Simulation summary

* Li₂BeSi [Imm2, orthorhombic]: SevenNet-l3i5 (machine-learned potential) shear modulus (Hill average) 23.88 GPa, Young's modulus (Hill average) 63.47 GPa, elastic constant C11 101.3 GPa, elastic constant C12 42.18 GPa, elastic constant C44 20.69 GPa, Poisson's ratio (Hill average) 0.329